Compound & Symmetry & Functional & Density of states within about 0.2 eV of the Fermi level [states/eV per atom] \\
\hline
BaSrHg2Sb2 & P-3m1 & HSE06 hybrid DFT & 0.273 \\